[DD-PBE0 on HSE06 geometries] quartz (silica) (P3_221, no. 154), B_Si–N_O pair, charge -1, spin 1/2, about C1 symmetry, nucleus: O with 1 B at 1.47 Å and 1 Si at 1.58 Å, 2.42 Å from the atom with the most spin: isotropic hyperfine parameter a for ¹⁷O = -23.7 MHz, axial component of the ¹⁷O hyperfine tensor, (A∥ − A_iso)/2 = -5.15 MHz, nuclear quadrupole coupling constant of ¹⁷O = -6.25 MHz, net spin within the atom's Voronoi cell = 0.029 electrons
[r2SCAN on HSE06 geometries] monoclinic hafnium oxide (P2_1/c, no. 14), F_i–H_i pair, charge -1, spin 1/2, about C1 symmetry, nucleus: O with 4 Hf at 2.14 to 2.27 Å, 2.15 Å from the atom with the most spin (remark: this charge is never the stable one; in a test radical the isotropic part was over 25% off the all-electron value): isotropic hyperfine parameter a for ¹⁷O = -6.65 MHz, axial component of the ¹⁷O hyperfine tensor, (A∥ − A_iso)/2 = -6.33 MHz
[PBEsol on HSE06 geometries] theta-Al2O3 (C2/m), vacancy of Al, charge +1, spin 1, on the Al site with 4 O at a mean 1.77 Å, about C1 symmetry, nucleus: O with 3 Al at 1.76 to 1.84 Å, 7.72 Å from the atom with the most spin (remark: the state is in doubt): isotropic hyperfine parameter a for ¹⁷O = -3.25 MHz, axial component of the ¹⁷O hyperfine tensor, (A∥ − A_iso)/2 = -2.97 MHz, nuclear quadrupole coupling constant of ¹⁷O = 3.67 MHz, net spin within the atom's Voronoi cell = 0.035 electrons